First-principles data

As measured, Mo (Im-3m) has a shear modulus of 116 GPa (bcc), a Young's modulus of 324 GPa (wire), a C11 of 463.7 GPa (bcc, 298 K) and a C12 of 172.7 GPa (single crystal). With GGA-PBEsol, we obtain for body-centered cubic Mo an electronic density of states near the Fermi level (within about 0.2 eV) of 0.620 states/eV per atom, an average electron speed at the Fermi level of 7.937 10⁵ m/s, an arithmetic mean of the Voigt and Reuss shear moduli of 124.8 GPa, an isotropic Young's modulus in the Voigt–Reuss–Hill (VRH) scheme of 326.0 GPa, a c11 of 492.2 GPa and a c12 of 173.8 GPa.